Formula & Space group & Method & Result \\
\hline
CsBr2F & P4/mmm & hybrid DFT (HSE06) & theoretical band gap 3.07 eV \\
cubic PbCdNa₂ & F4̄3m & r2SCAN, from the optical spectrum & plasma frequency ωp of the free electrons 2.51 eV \\
tetragonal BaI₂F & P4/nmm & rev-vdW-DF2 & density 4.97 g cm⁻³; E_compound − E_competing phases 60 meV/atom; D(EF) 0.11 per eV per atom \\
orthorhombic YSr₂H₇ & Immm & r2SCAN+rVV10 & theoretical band gap 0.66 eV \\